Computed values

Task: estimate the HSE06 result for Bi on Al's site in MgAl2O4 spinel in Fd-3m.
Answer: closest bismuth–oxygen distance, charge state +2 2.05 angstrom, off-centre displacement of the Bi atom at charge +2 0.00 angstrom, closest bismuth–oxygen distance, charge state +1 2.16 angstrom, off-centre displacement of the Bi atom at charge +1 0.01 angstrom, closest bismuth–oxygen distance, charge state 0 2.25 angstrom and off-centre displacement of the Bi atom at charge 0 0.00 angstrom